compound & symmetry & system & theory & remark & relative energy E$_{rel}$ (reference: C2/m structure) [meV atom⁻¹] \\
\hline
Pb$_2$SSe & P4/mmm, #123 & - & rSCAN & - & 7.55 \\
rhombohedral BiBaO$_3$ & R$\bar{3}$, #148 & - & LDA & doubtful: it includes the strain energy of another functional's geometry & 2.03 \\
CoGe & P6$_3$/mmc, #194 & - & MACE-MPA-0 (machine-learned potential) & - & 431.4 \\
ZnMgO$_2$ & P3m1, #156 & - & LDA & - & 71.74 \\
zinc-blende SiGe & F-43m & - & r2SCAN & - & 3.79 \\
TiO$_2$ (anatase) & - & - & MACE-MPA-0+D3(BJ) (machine-learned potential) & - & -3.64 \\
Mn2P2O7 & C2/m & started as C2 & PBEsol & not the ground state; doubtful: it includes the strain energy of another functional's geometry & 0.01 \\
Fe$_3$Mn & P4/mmm, #123 & - & MACE-MPA-0 (machine-learned potential) & - & -7.08 \\